Calculated properties

compound; symmetry; functional; result
NbTaO5; Cc; r²SCAN; "electron density of states mass 1.4 m_e; effective density of conduction states at 300 K 4.3e+19 per cm³; distance to the next conduction band 0.25 eV; hole mass 2.9 m_e; hole density of states mass 3.1 m_e; effective density of valence states at 300 K 1.4e+20 per cm³"
AgTe3I; Pmna; r2SCAN+rVV10; "electron density of states mass 1.0 m_e; effective density of conduction states at 300 K 2.5e+19 per cm³; distance to the next conduction band 0.00 eV; hole mass 1.1 m_e; hole density of states mass 1.4 m_e; effective density of valence states at 300 K 4.1e+19 per cm³"
MnLi5O4; P-1; r2SCAN+U; "electron density of states mass 4.2 m_e; effective density of conduction states at 300 K 2.1e+20 per cm³; distance to the next conduction band of its spin 1.30 eV; hole mass 4.3 m_e; hole density of states mass 8.4 m_e; effective density of valence states at 300 K 6.1e+20 per cm³"
V4O5F7; P1; r2SCAN+U; "electron density of states mass 6.7 m_e; effective density of conduction states at 300 K 4.3e+20 per cm³; distance to the next conduction band of its spin 0.14 eV; hole mass 9.2 m_e; hole density of states mass 12 m_e; effective density of valence states at 300 K 1.1e+21 per cm³"
NpPbAg2Cl8; P-1; r2SCAN+rVV10; "electron density of states mass 14 m_e; effective density of conduction states at 300 K 1.3e+21 per cm³; distance to the next conduction band of its spin 0.07 eV; distance to the conduction bottom of the other spin 0.53 eV; hole mass 1.5 m_e; hole density of states mass 1.5 m_e"
Cd2MgF6; P4_2/mnm; r²SCAN; "electron density of states mass 0.51 m_e; effective density of conduction states at 300 K 9.1e+18 per cm³; distance to the next conduction band 1.66 eV; hole mass 3.2 m_e; hole density of states mass 12 m_e; effective density of valence states at 300 K 1.1e+21 per cm³"
WNa3F7; Cm; r2SCAN+U; "electron density of states mass 4.6 m_e; effective density of conduction states at 300 K 2.5e+20 per cm³; distance to the next conduction band of its spin 0.14 eV; distance to the conduction bottom of the other spin 0.24 eV; hole mass 38 m_e; hole density of states mass 23 m_e"
Zn3Mg2SeS4; I-4m2; r²SCAN; "electron density of states mass 0.22 m_e; effective density of conduction states at 300 K 2.7e+18 per cm³; distance to the next conduction band 0.80 eV; hole mass 1.4 m_e; hole density of states mass 3.6 m_e; effective density of valence states at 300 K 1.7e+20 per cm³"
C8H12Cl3N5Os; C2/c; r2SCAN+rVV10; "electron density of states mass 10 m_e; effective density of conduction states at 300 K 8.2e+20 per cm³; distance to the next conduction band 0.00 eV; hole mass 14 m_e; hole density of states mass 11 m_e; effective density of valence states at 300 K 8.8e+20 per cm³"
ordered Ba0.75Ca0.25O; Amm2; r²SCAN; "electron density of states mass 0.82 m_e; effective density of conduction states at 300 K 1.9e+19 per cm³; distance to the next conduction band 0.18 eV; hole mass 1.0 m_e; hole density of states mass 2.4 m_e; effective density of valence states at 300 K 9.5e+19 per cm³"
ZnSmPO; R-3m; r²SCAN; "electron density of states mass 2.7 m_e; effective density of conduction states at 300 K 1.1e+20 per cm³; distance to the next conduction band 0.88 eV; hole mass 0.48 m_e; hole density of states mass 1.3 m_e; effective density of valence states at 300 K 3.6e+19 per cm³"
RhAuO2; P6_3/mmc; r²SCAN; "electron density of states mass 1.9 m_e; effective density of conduction states at 300 K 6.8e+19 per cm³; distance to the next conduction band 0.88 eV; hole mass 3.1 m_e; hole density of states mass 12 m_e; effective density of valence states at 300 K 1e+21 per cm³"
NaKCs2Te2; Ibam; r2SCAN+rVV10; "electron density of states mass 0.26 m_e; effective density of conduction states at 300 K 3.4e+18 per cm³; distance to the next conduction band 0.34 eV; hole mass 2.6 m_e; hole density of states mass 3.6 m_e; effective density of valence states at 300 K 1.7e+20 per cm³"
Zn2K3HF6; I4/mmm; r²SCAN; "electron density of states mass 0.59 m_e; effective density of conduction states at 300 K 1.1e+19 per cm³; distance to the next conduction band 1.81 eV; hole mass 4.5 m_e; hole density of states mass 5.6 m_e; effective density of valence states at 300 K 3.4e+20 per cm³"
InFeCaO4; Cmcm; r2SCAN+U; "electron density of states mass 0.48 m_e; effective density of conduction states at 300 K 8.4e+18 per cm³; distance to the next conduction band of its spin 0.53 eV; hole mass 2.0 m_e; hole density of states mass 3.0 m_e; effective density of valence states at 300 K 1.3e+20 per cm³"
FeTlRb2O4; I-4; r2SCAN+U; "electron density of states mass 0.65 m_e; effective density of conduction states at 300 K 1.3e+19 per cm³; distance to the next conduction band of its spin 0.94 eV; hole mass 20 m_e; hole density of states mass 15 m_e; effective density of valence states at 300 K 1.4e+21 per cm³"
NaCoRhF6; P312; r2SCAN+U; "electron density of states mass 10 m_e; effective density of conduction states at 300 K 8e+20 per cm³; distance to the next conduction band of its spin 0.05 eV; distance to the conduction bottom of the other spin 0.00 eV; hole mass 16 m_e; hole density of states mass 14 m_e"
BaAg2SiTe2S2; C2; r2SCAN+rVV10; "electron density of states mass 0.49 m_e; effective density of conduction states at 300 K 8.6e+18 per cm³; distance to the next conduction band 1.61 eV; hole mass 0.48 m_e; hole density of states mass 0.52 m_e; effective density of valence states at 300 K 9.5e+18 per cm³"
K2PbCuN6O12; Fmmm; r²SCAN; "electron density of states mass 3.6 m_e; effective density of conduction states at 300 K 1.7e+20 per cm³; distance to the next conduction band of its spin 1.01 eV; distance to the conduction bottom of the other spin 0.93 eV; hole mass 1.4 m_e; hole density of states mass 1.4 m_e"
NbGaO4; I4_1md; r²SCAN; "electron density of states mass 1.3 m_e; effective density of conduction states at 300 K 3.9e+19 per cm³; distance to the next conduction band 0.69 eV; hole mass 1.9 m_e; hole density of states mass 1.9 m_e; effective density of valence states at 300 K 6.5e+19 per cm³"
SnU2K2Te6; C2/m; r2SCAN+rVV10; "electron density of states mass 8.6 m_e; effective density of conduction states at 300 K 6.4e+20 per cm³; distance to the next conduction band of its spin 0.00 eV; hole mass 11 m_e; hole density of states mass 14 m_e; effective density of valence states at 300 K 1.3e+21 per cm³"
GaAgTeSe; I2_12_12_1; r2SCAN+rVV10; "electron density of states mass 0.095 m_e; effective density of conduction states at 300 K 7.3e+17 per cm³; distance to the next conduction band 1.60 eV; hole mass 0.58 m_e; hole density of states mass 0.80 m_e; effective density of valence states at 300 K 1.8e+19 per cm³"
Li2Pt(OH)6; P-3; r2SCAN+rVV10; "electron density of states mass 4.0 m_e; effective density of conduction states at 300 K 2e+20 per cm³; distance to the next conduction band 0.03 eV; hole mass 3.5 m_e; hole density of states mass 9.2 m_e; effective density of valence states at 300 K 7e+20 per cm³"
ZnAl2Se4O12; Pc; r²SCAN; "electron density of states mass 4.3 m_e; effective density of conduction states at 300 K 2.2e+20 per cm³; distance to the next conduction band 0.03 eV; hole mass 11 m_e; hole density of states mass 12 m_e; effective density of valence states at 300 K 1.1e+21 per cm³"
KYbMo2O8; Pbcn; r²SCAN; "electron density of states mass 7.2 m_e; effective density of conduction states at 300 K 4.8e+20 per cm³; distance to the next conduction band of its spin 0.00 eV; distance to the conduction bottom of the other spin 2.95 eV; hole mass 3.5 m_e; hole density of states mass 3.4 m_e"
Np2InK3S6; C2/m; r2SCAN+rVV10; "electron density of states mass 0.74 m_e; effective density of conduction states at 300 K 1.6e+19 per cm³; distance to the next conduction band of its spin 0.94 eV; distance to the conduction bottom of the other spin 0.34 eV; hole mass 2.0 m_e; hole density of states mass 2.1 m_e"
PbSrTeO6; P-31c; r²SCAN; "electron density of states mass 0.46 m_e; effective density of conduction states at 300 K 7.9e+18 per cm³; distance to the next conduction band 0.57 eV; hole mass 6.7 m_e; hole density of states mass 9.4 m_e; effective density of valence states at 300 K 7.2e+20 per cm³"
Be2MnPuH8; P-31m; r²SCAN; "electron density of states mass 12 m_e; effective density of conduction states at 300 K 1e+21 per cm³; distance to the next conduction band of its spin 0.04 eV; hole mass 3.0 m_e; hole density of states mass 2.7 m_e; effective density of valence states at 300 K 1.1e+20 per cm³"
Mn6MgBa10O24F2; P1; r2SCAN+U; "electron density of states mass 6.8 m_e; effective density of conduction states at 300 K 4.5e+20 per cm³; distance to the next conduction band of its spin 0.01 eV; distance to the conduction bottom of the other spin 0.99 eV; hole density of states mass 11 m_e; effective density of valence states at 300 K 9.4e+20 per cm³"
Ta2Ga2Cu3CaO12; Pn-3; r²SCAN; "electron density of states mass 15 m_e; effective density of conduction states at 300 K 1.5e+21 per cm³; distance to the next conduction band of its spin 0.00 eV; hole mass 15 m_e; hole density of states mass 13 m_e; effective density of valence states at 300 K 1.2e+21 per cm³"
Cu4SnP10; R3m; r²SCAN; "electron density of states mass 0.22 m_e; effective density of conduction states at 300 K 2.6e+18 per cm³; distance to the next conduction band 0.83 eV; hole mass 0.58 m_e; hole density of states mass 0.55 m_e; effective density of valence states at 300 K 1e+19 per cm³"
C6H9ClN2O6S; P2_1; r2SCAN+rVV10; "electron density of states mass 2.9 m_e; effective density of conduction states at 300 K 1.2e+20 per cm³; distance to the next conduction band 0.00 eV; hole mass 2.9 m_e; hole density of states mass 3.9 m_e; effective density of valence states at 300 K 1.9e+20 per cm³"